reaction Cu(P(CH3)3)(acac)* → Cu(P(CH3)3)* + acac* on Al-terminated θ-CuAl2(001) precovered with 10.9 Al per nm², 1.83 nm² cell, acac: acetylacetonate by rev-vdW-DF2 (remark: this method missed its lab check on clean surfaces' barriers; the surface itself rearranges; the layer rearranges into a higher form than its reference, and a lower one may exist; the saddle has no imaginary mode on a rigid slab; an earlier saddle may be higher) => reverse activation energy relative to the separately adsorbed products 1.45 eV
H interstitial near where Al2SiO5 meets the (0001) face of GaN, 5.0 Å from interface 1 into the amorphous Al2SiO5 layer, Ga-polar GaN(0001) in contact with a-Al2SiO5, +1 charge state bonded to 1 O, -1 charge state bonded to 1 Si by HSE06 (remark: one site in one model; a metastable level; the H stays a proton, with its electrons on the stack's own atoms; this method missed its lab check; includes rebonding) => mass-weighted displacement ΔQ between charge states 0 and -1 9.1 amu^½ Å
Ga on Si's site near the interface of Si3N4 on the polar faces of Al0.25Ga0.75N, 4.0 Å into the amorphous Si3N4 from interface 1, the metal face, (0001), of Al0.25Ga0.75N against Si3N4, at a site bonded to 4 N by HSE06 (remark: one site in one model; the glass itself may hold the carrier; its rebonding leaves an atom further out short of a bond; involves a charge at which the stack's own anions bond to each other; this method missed its lab check; includes rebonding) => mass-weighted displacement ΔQ between charge states +1 and -1 10.9 amu^½ Å
the aqueous equilibrium [VO(H2O)5]²⁺ + SO4²⁻ ⇌ [VO(SO4)(H2O)4] + H2O, ligand, in any protonation state: sulfate by r2SCAN-D4/SMD//B3LYP-D4 with no outer waters (remark: the same calculation in ωB97M-V/SMD missed its lab check; the method's mean absolute error on like measurements is 10.1 log units) => log K for binding at 25 °C 17.0
clean Al(111) surface, Cl atom (in Cl5Si2; bonded to Si; one of 4 alike) of reacted Si2Cl6 (split into Cl5Si2 (on Al) and Cl (on Al)), surface coverage 0.91 nm⁻² by r2SCAN ΔSCF on r2SCAN+rVV10 geometries (remark: not checked against measurements; other products may be lower; a charge-transfer final state, so the main line may lie higher) => BE(Cl 2p3/2) + Φ(adsorbate-free surface) − BE(Cl 2p3/2, Cl bonded to Si in Si2Cl6 gas) -2.46 eV, Cl 2p3/2 BE shift due to final-state effects, referenced to Cl bound to Si in Si2Cl6 vapor (WF of the adsorbate-free surface added to the BE) -1.51 eV
C on Si's site near the interface of SiO2 on Si0.75Ge0.25(001) strained to Si, 1.1 Å from interface 1 in a-SiO2, coordinated by 4 O by HISS (remark: one site in one model; shallow levels aren't counted) => charge state with the lowest formation energy at every Fermi level in the Si0.75Ge0.25 gap 0.00 e
interstitial H near the a-Al2O3/a-Si3N4 interface, host a-Al2O3, depth from interface 1: 4.6 Å, bonded neighbors: 1 O at q = +1, 1 Al at q = -1, Fermi level: VBM of a-Si3N4, reservoir: H2 molecules by r2SCAN (remark: one site in one model; not checked against measurements) => formation energy of the defect with charge q = -1 0.81 eV
reaction SiH2I2* → SiHI2* + H* on Si-terminated IrSi(011) (axes b < a < c) precovered with 4.4 PF3 per nm², periodic surface cell of 1.57 square nanometres by RPBE//rev-vdW-DF2 (remark: the barrier may be too low, as DFT didn't follow the whole path; the reactant is unbound in this method, so this means little) => activation energy from the adsorbed reactant 2.46 eV
acetylacetone (enol) adsorbed on bare β-Si3N4(10-10), coverage 0.76 × 10¹⁴ cm⁻², molecular state by ωB97M-V//r2SCAN+rVV10 (remark: not checked against measurements; at best metastable, as a reacted form is lower in r2SCAN+rVV10; a bond of the surface opens) => E_slab+ads − E_slab − E_ads,free -2.89 eV
hydroxylated (-111) face of monoclinic-phase HfO2 with singly coordinated OH at 2.3 nm⁻² and bridging OH at 2.3 nm⁻², band of the antisymmetric Si-C stretch of CH3 bonded to Si (mixed with the rock of CH3 bonded to Si; 2 modes per cell) at the reacting site after the step O-H* + SiMe3Cl → O-SiMe3* + HCl, slab model with a cell area of 1.3 nm² by r2SCAN+rVV10 (remark: the product may have lower forms) => average interatomic distance in the bonds that stretch 1.870 Å, Cartesian interatomic force constant along the bond 14.6 eV/Å², portion of the band attributable to the stated motion 52 %
HZO [Pc], Al at the Zr position complexed with Ta at the Hf position, polar orthorhombic phase, Hf and Zr in alternate (001) planes, charge -1, spin 1/2, about C1 symmetry, nucleus: Hf with 7 O at 2.09 to 2.32 Å, 3.42 Å from the atom with the most spin by HSE06 (remark: hardly checked against measurements for such a metal; the isotropic part lacks core polarization) => isotropic hyperfine coupling constant of ¹⁷⁷Hf 10.7 MHz, dipolar ¹⁷⁷Hf hyperfine coupling constant T (A∥ = a_iso + 2T) -0.51 MHz
amorphous GaZnO_x (Ga/Zn = 1/2), O atom (bonded to 1 Ga and 2 Zn at 1.82 to 1.94 Å), quenched structure 3, no defects by r2SCAN (remark: such values missed their lab check; a learned potential made the glass) => ¹⁷O quadrupole coupling constant (C_Q) 3.28 MHz, asymmetry parameter η of the electric field gradient tensor 0.41